RPBE gives P(Se)–Mo(W) in 2H-tungsten diselenide (2H phase, experimental lattice parameters, 0 charge state, Cs symmetry) a mean P–W distance (defect P to 2 W neighbours) of 2.415 Å.